Calculated properties

r²SCAN predicts that H at an interstitial site in low-density amorphous InGaZnO4, ρ = 5.24 g cm⁻³ (independent structural model 2 with 168 atoms) (remark: a learned potential made the glass; not checked against measurements; the RPA puts such levels lower in energy; the trap may ionise in a larger cell) has a trap depth below E_C of the (+1/-1) level, with the energetically preferred site taken for each charge of -0.61 eV.